DFT results

Σ49 (9-14)[11-2] symmetric tilt grain boundary in bcc Ta by r²SCAN (remark: may include another fault beside the boundary; may depend on the cell's size) → shortest Ta-Ta distance 2.57 Å